First-principles data

At the PBEsol+D3(BJ)-ATM+SOC level, ordered Na₂AuP₀.₅As₀.₅ [Amm2] shows a formation energy of -0.46 eV per atom.
According to r²SCAN, Mo₂RuNi intermetallic [Pmmm] has a density of 10.58 g/cm³, a mean distance to the nearest neighbour of 2.655 Å, a lattice constant a of 2.735 Å, a lattice constant b of 3.786 Å, a lattice constant c of 5.328 Å and a mean distance from the Ru site to its 12 nearest neighbours of 2.695 Å.
According to BEEF-vdW, HfAgCu [I4mm] has a formation energy of 0.00 eV per atom.
According to optB88-vdW, Se₄O₉ [R3̄] (-3% biaxial strain parallel to (0001)) has a theoretical smallest direct gap of 1.726 eV.
According to r²SCAN0, K2IClF2 [I4mm] has a volume of 25.1 Å³ per atom.
According to PBEsol+SOC, Sr₄PtAu intermetallic [P4/mmm] has a density of states within about 0.2 eV of the Fermi level of 0.647 states/eV per atom.
At the HSE level, Ag₇Sn intermetallic [Fm3̄m] shows a density of states within about 0.2 eV of the Fermi level of 0.254 states/eV per atom.
At the HSE level, Al4N3Sb [Pm] shows a volume of 15.2 Å³ per atom.
At the PET-MAD-S 1.6 (machine-learned potential) level, Cu2ZnGeTe4 [I-42m] (-0.75% uniaxial strain along [100]) shows a volume of 27.2 Å³ per atom.
According to r²SCAN+D3(BJ)-ATM, the yttrium lutetium oxide YLu₃O₈ [Cm] (remark: doubtful: it includes the strain energy of another functional's geometry) has a formation energy of -3.25 eV per atom.
According to HSE, Lu₂AsBi [R3̄m] (-1.2% biaxial strain parallel to (0001)) has a volume of 26.0 Å³ per atom.
At the GGA-PBEsol level, V₂Ag₃ intermetallic [I4/mmm] shows a bulk modulus of 155 GPa.
At the optB88-vdW level, the zirconium cadmium nitride Zr₂CdN [Cmcm] (remark: doubtful: it includes the strain energy of another functional's geometry) shows a formation energy of -1.10 eV per atom.
According to HSE, SrMgS4 [I222] has a theoretical band gap of 2.68 eV.
According to DFT-LDA, the chromium molybdenum silicide Cr₂MoSi [Ama2] has a density of states within about 0.4 eV of the Fermi level of 0.647 states/eV per atom and an energy of mixing from Mo3Si and Cr3Si in the Pm-3n structure of 59.64 meV/atom.
According to TASK, ordered In₀.₅Ga₀.₅As [P3m1] has a theoretical band gap of 0.57 eV. Experimentally, In0.5Ga0.5As (alloy) has a band gap of 0.8 eV (polycrystal, 100 K, direct, n = 5e16 to 2.5e18 cm-3, photoconductivity).
According to r²SCAN+D3(BJ)-ATM, CsRbZnTe [F-43m] has a hole mass (harmonic mean over directions) of 0.807 m_e.
At the HISS level, BaIr₂Ni intermetallic [R3m] shows a theoretical band gap of 0.00 eV.
According to GGA-PBEsol, the scandium tungsten nitride ScWN₃ [R3c] has a lowest optical phonon at the zone centre (negative if imaginary) of 165.4 cm⁻¹, a mean electronic relative permittivity of 13.80 and a long-wavelength refractive index (mean over directions) of 3.714.
According to PET-OMat-S (machine-learned potential), La₆SbPSe₄ [C2/m] (cell parameters taken from La₆AsPSe₄) has a lowest optical phonon at the zone centre (negative if imaginary) of 76.17 cm⁻¹.
At the r²SCAN level, PdAuCuSn [P-1] shows a density of states within about 0.4 eV of the Fermi level of 0.389 states/eV per atom and a highest zone-centre vibration of the computed cell of 179.6 cm⁻¹.
According to rMGGAC, α-PbO (uniaxial strain ε = -1.5% along [001]) has a theoretical band gap of 1.40 eV. Experiment gives unstrained PbO (α-PbO litharge, tetragonal, P4/nmm) a band gap of 1.92 eV.
At the r²SCAN level, LaHf₂Zn₃In₆ intermetallic [C2/m] (remark: without LO-TO splitting) shows a highest zone-center phonon frequency of 206 cm⁻¹.
At the HSE level, Ta₂MoCu₆Al₃ intermetallic [Cmmm] shows a formation energy of -0.08 eV per atom.